First-principles data

am-HfO2 with 6.7 F per nm² of surface, top Hf atom (originally bonded to 5 F and 1 O) carrying 3 OCH3 (the surface has 3 F fewer), simulation cell with a 1.19 nm² cross-section parallel to the surface | r2SCAN+rVV10 (remark: one patch of a glass that a learned potential made; the surface is metastable, as it has a lower form) | atoms-in-molecules (AIM) Bader charge of Hf: 2.76 e | total Bader charge of the ligands: -1.97 e | outward atomic displacement of Hf: 0.24 Å | d_min(Hf–surface): 1.97 Å | Nb(Hf–surface), remaining: 3